Simulation summary

crystal, space group, functional, result
MoP₃S₂, R3̄m, r2SCAN+rVV10, "computed smallest direct band-gap energy E_g,dir 1.63 eV"
Cs₂BaSnI₆, P4/mmm, HSEsol, "computed smallest direct band-gap energy E_g,dir 2.03 eV; density ρ 4.04 g/cc"
LaSI, P63mc, DFT-HSE06, "computed smallest direct band-gap energy E_g,dir 3.91 eV"
RbLiPt, P4/nmm, DFT-HSE06, "computed smallest direct band-gap energy E_g,dir 1.24 eV"
OsN₄F₃, Cc, DFT-r2SCAN, "computed smallest direct band-gap energy E_g,dir 0.55 eV"
BaFe₂OSe₂, Pmmn, DFT-r2SCAN, "computed smallest direct band-gap energy E_g,dir 1.22 eV"
RbIn₃S₄, I422, DFT-HSE06, "computed smallest direct band-gap energy E_g,dir 2.84 eV"
Cs₂TlBiF₆, Fm3̄m, DFT-HSE06, "computed smallest direct band-gap energy E_g,dir 3.91 eV"
CuThCl₆, C2, DFT-r2SCAN, "computed smallest direct band-gap energy E_g,dir 1.23 eV"
Cs₄PdPb₄, P4₂/n, DFT-HSE06, "computed smallest direct band-gap energy E_g,dir 0.78 eV"
K2PtS2, Immm, HSEsol, "computed smallest direct band-gap energy E_g,dir 3.07 eV; density ρ 4.77 g/cc; energy relative to competing phases -110 meV per atom"
CsTiF5, Pnma, DFT-r2SCAN, "computed smallest direct band-gap energy E_g,dir 5.01 eV"
Al3B2P4O16(PO4), I-4, DFT-HSE06, "computed smallest direct band-gap energy E_g,dir 8.11 eV"
ordered Sr₀.₅Ca₁.₅Pb, I4̄2d, DFT-HSE06, "computed smallest direct band-gap energy E_g,dir 1.05 eV"
ThO(CN₂), P2₁/m, DFT-HSE06, "computed smallest direct band-gap energy E_g,dir 4.34 eV"
KZn4AsP2, P4/mmm, r2SCANh, "computed smallest direct band-gap energy E_g,dir 1.14 eV; density ρ 4.38 g/cc; energy relative to competing phases 24 meV per atom"